Computed values

Within PBEsol, the band of the O-H stretch of weakly hydrogen-bonded OH bonded to Si (one mode per cell) at the reacting site after the step O-H* + SiMe3(NMe2) → O-SiMe3* + HNMe2 on 4H-SiC(0001) passivated with one OH group per surface silicon (cell area 1.0 nm²) (remark: not checked against measurements; an idealized termination; the product may have lower forms) is found to have a surface-normal component of the infrared intensity per cell of 25 km/mol.